AgCuAl2 in Imm2 by DFT-PBE → unit-cell parameter a 2.897 Å, unit-cell edge length b 8.513 Å, c 4.973 Å, crystallographic density Dx 6.103 g/cm³, average nearest-neighbor distance 2.656 Å, minimum interatomic distance 2.645 Å
AlB3Sb4 in P-43m by PBEsol+D3 (remark: doubtful: it includes the strain energy of another functional's geometry) → formation energy per atom 0.4 eV/atom
AlB2-type HfB2 in P6/mmm, neutral H interstitial, 24-atom cell, Hf-rich by DFT-r2SCAN → energy of formation 1.9 eV
monoclinic Ga2O3, (100) surface, 12.1 Å film by revPBE+D3(BJ) → ionization potential (IP) 7.0 eV
InGa3Te4 in P3m1 by PBE+D3(BJ) → calculated widest DOS gap near the Fermi level EF 0.224 eV, calculated gap between the highest occupied and lowest unoccupied levels 0.224 eV
wurtzite CdSe in P63mc, neutral Se interstitial, 36-atom cell by HSE06@PBE → calculated widest DOS gap near the Fermi level EF 1.171 eV, calculated gap between the highest occupied and lowest unoccupied levels 1.171 eV [measured: undoped CdSe (α, P63mc): band gap 1.74 eV (298 K)]
NaLiBaCa5N2 in Amm2 by DFT-r2SCAN → density of electronic states g(E) within roughly 0.4 eV on either side of the Fermi level 0.550 states/eV per atom
ZnSnO3 in C2/m, (100) surface, 6.3 Å film by DFT-PBE → electron affinity 5.6 eV
BaSnS2 in P2_1/c, (010) surface, 6.0 Å film by HSE06@PBE → calculated electronic band gap 2.8 eV [measured: bulk BaSnS2 (monoclinic, P21/c): band gap 2.4 eV]
LaTiSi2 in Pmn2_1, (110) surface, 10.1 Å film by DFT-PBEsol → surface formation energy 1.2 J/m2
HfZrTaS6 in Cm, free-standing 2D crystal, 2 layers by PBE+D3(BJ) → density of electronic states g(E) within roughly 0.2 eV on either side of the Fermi level 0.312 states/eV per atom
NbWSTe3 in P3m1, neutral W_Te defect (site 1 of 3), 24-atom cell by rev-vdW-DF2 → mean outward relaxation of the nearest neighbours around the defect -0.117 Å, max. displacement of host atoms 0.130 Å
InGaAsSb in R3m, under +1.5% of biaxial strain in the (0001) plane (on the ordered crystal's own axes) by DFT (LDA) → unit-cell parameter a 4.332 Å, c 20.96 Å
BiSbSeTe2 in P2/m by SevenNet-l3i5 (machine-learned potential) (remark: doubtful: it includes the strain energy of another functional's geometry) → formation energy per atom -0.2 eV/atom
Pd2InAs in Pmn2_1, (100) surface, 5.3 Å film by DFT-PBEsol → density of electronic states g(E) within roughly 0.2 eV on either side of the Fermi level 0.423 states/eV per atom
InS in Pnnm, (010) surface, 10.7 Å film by PBEsol+D3 → work function Φ 4.3 eV
hcp Fe, (11-20) surface, 7.3 Å film by DFT-PBEsol (remark: doubtful) → work function Φ 4.6 eV [measured: Fe (Im-3m): work function 4.7 eV (approximate)]
TaMo2SbN2 in P4mm, (110) surface, 6.5 Å film by PET-OMAD-S (machine-learned potential) → surface formation energy 1.2 J/m2
Ag5SbS4 in Cmc2_1 by PBE+rVV10L (remark: doubtful: it includes the strain energy of another functional's geometry) → formation energy per atom -0.1 eV/atom
zinc-blende AlP in F-43m, (110) surface, 7.7 Å film by DFT-HSE06 → calculated electronic band gap 2.1 eV [measured: bulk AlP (F-43m): band gap 2.45 eV (300 K, indirect)]
LuScNi2Sb2 in R3m, (11-20) surface, 6.5 Å film by DFT-PBEsol → work function Φ 4.0 eV
CaF2-type NiSi2, Ge_Si defect, 1 in 16 by rSCAN → density of electronic states g(E) within roughly 0.4 eV on either side of the Fermi level 0.272 states/eV per atom
LiF by SevenNet-l3i5 (machine-learned potential) → formation energy per atom -3.0 eV/atom [measured: formation enthalpy -617 kJ/mol (rock-salt, sum of Born-Haber cycle steps)]
Sn4S5Se3 in P3m1, Bi_Sn defect (site 4 of 4), 8.33% Bi by PBE+D3(BJ) → calculated gap between the highest occupied and lowest unoccupied levels 0.000 eV